[r2SCAN with HSE06 band edges] 4H-SiC, Ca atom occupying a C lattice site, at the 2b Wyckoff position with 4 Si nearest neighbours, average distance 1.88 Å: zero phonon line (hole capture at charge +1) = 1.67 eV, relaxation energy (hole capture at charge +1) = 0.33 eV, mean phonon energy (hole capture at charge +1) = 75 meV, lower bound on the Huang Rhys factor (hole capture at charge +1) = 4.4, classical barrier to nonradiative capture (hole capture at charge +1) = 1.35 eV, emission width at 300 K (hole capture at charge +1) = 0.39 eV
[r2SCAN with HSE06 band edges] zinc-blende GeSi, Au interstitial (remark: a lower state may be missing): zero phonon line (hole capture at charge 0) = 0.72 eV
[hybrid DFT (HSE06)] rutile TiO2 (space group P42/mnm), Ag on Ti's site: zero phonon line (hole capture at charge -3) = 1.82 eV, relaxation energy (hole capture at charge -3) = 0.78 eV, mean phonon energy (hole capture at charge -3) = 76 meV, lower bound on the Huang Rhys factor (hole capture at charge -3) = 10.2, classical barrier to nonradiative capture (hole capture at charge -3) = 0.35 eV, emission peak if radiative (hole capture at charge -3) = 1.05 eV
[r2SCAN+rVV10 with HSE06 band edges] triclinic Ge4 S1 Se3 (space group P-1), F atom occupying a S lattice site, chemically ordered alloy (remark: this method missed its lab check on levels): zero phonon line (electron capture at charge 0) = 0.74 eV, relaxation energy (electron capture at charge 0) = 0.19 eV, mean phonon energy (electron capture at charge 0) = 19 meV, lower bound on the Huang Rhys factor (electron capture at charge 0) = 9.7, classical barrier to nonradiative capture (electron capture at charge 0) = 0.40 eV, emission width at 300 K (electron capture at charge 0) = 0.24 eV
[r2SCAN with HSE06 band edges] tetragonal perovskite PbTiO3, Co interstitial (remark: a lower state may be missing): zero phonon line (hole capture at charge +1) = 1.72 eV, relaxation energy (hole capture at charge +1) = 0.66 eV, mean phonon energy (hole capture at charge +1) = 36 meV, lower bound on the Huang Rhys factor (hole capture at charge +1) = 18.4, classical barrier to nonradiative capture (hole capture at charge +1) = 0.42 eV, emission width at 300 K (hole capture at charge +1) = 0.47 eV
[hybrid DFT (HSE06)] ZnInGaO4 (space group R3m), interstitial Cr (remark: a lower state may be missing; the guest may have taken a host atom's site; this method missed its lab check on levels): zero phonon line (electron capture at charge +4) = 2.20 eV, relaxation energy (electron capture at charge +4) = 1.47 eV
[r2SCAN with HSE06 band edges] CuAu-I GaAlAs2, Zn interstitial, chemically ordered alloy (remark: a lower state may be missing; a charge may not be stable): zero phonon line (hole capture at charge +1) = 1.01 eV, relaxation energy (hole capture at charge +1) = 0.14 eV, mean phonon energy (hole capture at charge +1) = 31 meV, lower bound on the Huang Rhys factor (hole capture at charge +1) = 4.5, classical barrier to nonradiative capture (hole capture at charge +1) = 1.35 eV, emission width at 300 K (hole capture at charge +1) = 0.21 eV
[hybrid DFT (HSE06)] sinoite (Si2ON2), B atom occupying a N lattice site: zero phonon line (electron capture at charge 0) = 3.42 eV, relaxation energy (electron capture at charge 0) = 0.96 eV, mean phonon energy (electron capture at charge 0) = 95 meV, lower bound on the Huang Rhys factor (electron capture at charge 0) = 10.1, classical barrier to nonradiative capture (electron capture at charge 0) = 1.57 eV, emission peak if radiative (electron capture at charge 0) = 2.46 eV